Simulation summary

Within LAK + Boltzmann transport with a constant mean free path, antiperovskite La₃PbC (DFT-r2SCAN optimised crystal structure) (remark: the same calculation in r2SCAN missed its lab check) is found to have an apparent carrier concentration from the magnitude of the mean Hall coefficient at 295 K of 0.740 ×10²² cm⁻³ and a Hall mobility at 295 K divided by the mean free path in nm of 3.40 cm2/V·s.
TaOsTe₄ in No. 31 (r²SCAN geometry, a < b < c setting) was studied in r2SCAN + spin-orbit coupling + Boltzmann transport with a constant mean free path (remark: the same calculation in r2SCAN missed its lab check; without dispersion, so weakly bound layers or chains may lie too far apart; so anisotropic that a polycrystal's value can lie far from the mean), where its apparent carrier concentration from the magnitude of the mean Hall coefficient at 295 K equals 0.863 ×10²² cm⁻³ and its Hall mobility at 295 K divided by the mean free path in nm equals 1.17 cm2/V·s.
Within r2SCAN + Boltzmann transport with a constant mean free path, CaPdIn4 in Cmcm (r2SCAN structure, axes a < c < b) (remark: this method missed its lab check) is found to have an apparent carrier concentration from the magnitude of the mean Hall coefficient at 295 K of 3.32 ×10²² cm⁻³ and a Hall mobility at 295 K divided by the mean free path in nm of 1.15 cm2/V·s.
Within r2SCAN + Boltzmann transport with a constant mean free path, Na3Hg2 in P42/mnm (r2SCAN structure) (remark: this method missed its lab check; the bands' parts of the mean Hall coefficient nearly cancel, so unequal scattering could change even its sign; so anisotropic that a polycrystal's value can lie far from the mean) is found to have an apparent carrier concentration from the magnitude of the mean Hall coefficient at 295 K of 1.25 ×10²² cm⁻³ and a Hall mobility at 295 K divided by the mean free path in nm of 1.91 cm2/V·s.